With revTPSS, we obtain for a neutral In-on-Te antisite (next to 2 Bi and 1 In) in a sheet of BiIn2SbTe6 (20-atom cell, from the pure elements) (remark: doubtful: it includes the strain energy of another functional's geometry) an E_form of 1.54 eV.